- amorphous InGaZnO4, O atom (bonded to 2 In and 1 Ga at 1.85 to 2.25 Å), defect-free, quenched sample 5: HSE06 on r2SCAN geometries (remark: such values missed their lab check; a learned potential made the glass) C_Q (e²qQ/h) of ¹⁷O -4.18 MHz